First-principles data

[MS2] NaLiSiH6 in P312, V_Li^0 center, 72-atom simulation cell, with respect to the elemental phases (remark: doubtful: it includes the strain energy of another functional's geometry): energy of formation = 3.83 eV
[HSE] Cd3STe2 in Imm2: calculated largest energy gap near the Fermi level = 1.365 eV, calculated HOMO-LUMO gap = 1.365 eV